Simulation summary

| formula | symmetry | system | theory | result |
|---|---|---|---|---|
| CaCl$_{2}$ | No. 225 | (3 3 1) surface | r2SCAN meta-GGA | γ$_{surf}$ 0.2 J m⁻² |
| LaBiHf$_{2}$O$_{7}$ | No. 78 | - | HSE06 hybrid DFT | calculated bandgap energy 4.6 eV |